Within PBEsol, Ba₂YGaS₅ in Cmc2₁ (-1.5% equibiaxial strain in (010)) is found to have a theoretical smallest direct gap of 1.670 eV.

Within PBE, Ta₃SiC₄ in P4̄3m (remark: doubtful: it includes the strain energy of another functional's geometry) is found to have an energy of formation of 0.10 eV/atom.